{"compound": "Au3InSr4N4", "space_group": "No. 107", "method": "GGA-PBEsol", "remark": "doubtful: the cell and its end members may not have kept one structure", "enthalpy of mixing ΔH_mix from the P4/nmm end members SrInN and SrAuN [meV/atom]": -25.25}